| Compound | Space group | Case | Functional | Remark | γ_surf [J/m^2] |
|---|---|---|---|---|---|
| (001) Cs2CaF4 surface | I4/mmm | 14.7 Å film | LDA | doubtful: it includes the strain energy of another functional's geometry | 0.24 |
| TiMoSi | P-62m | (10-10) surface, 5.9 Å film | PBEsol | - | 2.65 |
| (001) Mn3Ni2 surface | P4/mmm | 7.6 Å film | PBEsol | doubtful | 2.39 |
| SrCaGa2 | Amm2 | (110) surface, 9.1 Å film | r2SCAN | doubtful: it includes the strain energy of another functional's geometry | 0.69 |
| Ca2AgIn | Pmma | (100) surface, 10.5 Å film | PBEsol | - | 0.67 |
| (110) CrRuIrGa surface | F-43m | 10.5 Å film | r2SCAN | not the ground state; doubtful | 2.44 |
| (110) Sc5RuPd4 surface | P4/mmm | 9.1 Å film | HSE06 | doubtful: it includes the strain energy of another functional's geometry | 1.46 |
| (11-20) NaLi4NBr2 surface | R-3m | 9.5 Å film | LDA | doubtful: it includes the strain energy of another functional's geometry | 0.43 |
| LaRhAsF | P4/nmm | (101) surface, 7.3 Å film | PET-MAD-S 1.6 (machine-learned potential) | - | 1.16 |
| (010) La3In2Ga2 surface | C2/m | 8.3 Å film | r2SCAN | - | 0.97 |
| Rb2AgCl7 | C2/m | (010) surface, 13.7 Å film | HSE06 | - | 0.10 |
| (10-11) BaMg2Ag2Ga2 surface | R-3m | 11.6 Å film | optPBE-vdW | doubtful: it includes the strain energy of another functional's geometry | 0.90 |
| (101) SrRuGa surface | P4/nmm | 3.8 Å film | HSE06 | doubtful: it includes the strain energy of another functional's geometry | 1.07 |
| (110) MgInSnBi surface | P4mm | 14.6 Å film | PET-MAD-S 1.6 (machine-learned potential) | - | 0.36 |
| (110) ZrSnTe4 surface | Imma | 14.0 Å film | PBEsol | - | 0.28 |
| Ti4SbN2S | P-6m2 | (11-20) surface, 4.8 Å film | r2SCAN | - | 1.53 |
| (001) SrPtIn surface | P213 | 3.5 Å film | PET-OMat-S (machine-learned potential) | - | 0.66 |
| (010) Fr2Zn2Te3 surface | C2/m | 11.2 Å film | mBEEF | doubtful: it includes the strain energy of another functional's geometry | 0.11 |
| MgSc5Ni4 | P4/mmm | (110) surface, 4.5 Å film | PBEsol | - | 1.28 |
| (110) ordered Cd0.5Zn0.5S surface | I-42d | 7.9 Å film | r2SCAN | - | 0.49 |
| BaI4 | P-1 | (100) surface, 11.5 Å film | r2SCAN | - | 0.15 |
| YNiZn3 | P21/m | (010) surface, 6.0 Å film | HSE06 | doubtful: it includes the strain energy of another functional's geometry | 1.22 |
| (100) Ag8Al3 surface | C2/m | 8.8 Å film | LDA (VWN) | doubtful: it includes the strain energy of another functional's geometry | 1.43 |
| MgPtPdAl | F-43m | (110) surface, 13.1 Å film | PBEsol | - | 1.31 |
| (010) NaLiZnSe2 surface | C2/m | 8.1 Å film | PBEsol | - | 0.48 |
| (001) MgZrRh surface | Pnma | 12.2 Å film | r2SCAN | - | 1.93 |
| (110) La3Ag4Sn2Ge2 surface | C2/m | 6.5 Å film | PBEsol | - | 1.13 |
| MnFe3Co2 | Cmmm | (010) surface, 17.9 Å film | PET-OMat-S (machine-learned potential) | - | 2.39 |
| (010) Fe4Ni5 surface | Immm | 13.2 Å film | PBEsol | doubtful: a label or description may not fit the structure that was computed | 2.86 |
| (010) Hf2ZrTiN4 surface | C2/m | 4.7 Å film | LDA | doubtful: it includes the strain energy of another functional's geometry | 3.44 |
| (010) AuSn4Sb3 surface | Pmn21 | 8.0 Å film | rMS-RPBEl | doubtful: it includes the strain energy of another functional's geometry | 0.28 |
| ScPdSi | P-6m2 | (11-20) surface, 8.4 Å film | HSE06 | doubtful: it includes the strain energy of another functional's geometry | 1.76 |